First-principles data

| formula | lab value | functional | remark | Wiedemann–Franz electronic thermal conductivity at 300 K [W/(m·K)] | lattice thermal conductivity κ_a at 300 K from r2SCAN BTE calculations [W/(m·K)] | lattice contribution to the thermal conductivity along b at 300 K (Boltzmann transport, r2SCAN meta-GGA) [W/(m·K)] | c-axis κ_lat at 300 K from first-principles Boltzmann transport (r²SCAN) [W/(m·K)] | average LTC at 300 K excluding isotope scattering, from r2SCAN Boltzmann transport calculations [W/(m·K)] | largest principal value of the r2SCAN BTE lattice thermal conductivity tensor at 300 K [W/(m·K)] |
|---|---|---|---|---|---|---|---|---|---|
| tetragonal moly disilicide | thermal conductivity = 0.53 W/(cm K), or 53 W/(m K) (tetragonal C11), thermal conductivity = 58.9 W/(m K) (C11b) | r2SCAN meta-GGA | without scattering by electrons; metallic, and in good metals electrons carry most of the heat; the lattice part leaves out scattering by electrons, so may be too high | 50.00 | 36.24 | 36.24 | 46.34 | 53.83 | 46.34 |